DFT results

formula & case & theory & quadrupole coupling eQVzz/h of ⁶⁷Zn [MHz] & net spin on the atom (in its Voronoi cell) [electrons] \\
\hline
zinc monoxide & palladium at the zinc position ($\mathrm{Pd_{Zn}}$), charge 0, spin 1, about Cs symmetry, nucleus: Zn with 4 O at 1.96 to 1.99 Å, 3.12 Å from the atom with the most spin, mean of 2 alike & DD-PBE0 on HSE06 geometries & -4.24 & 0.003 \\